{"compound": "wurtzite Zn0.67Mg0.33O(0001) film sandwiched between two W(110) electrodes under short-circuit boundary conditions", "system": "8 cation planes thick, ordered alloy with zigzag chains of the rarer cation, bcc W strained to fit the film, single domain, at the interface that the polarization points away from", "method": "r2SCAN+rVV10", "remark": "not checked against measurements; the electrode is strained by up to 5.7%; an interface reacted", "N_contacts/A for Mg(film)–W(electrode) [per nm²]": 11.0, "smallest interatomic separation between film-side Mg and electrode-side W [angstrom]": 2.84, "mean contact distance between the film's magnesium and the electrode's tungsten atoms [angstrom]": 3.22}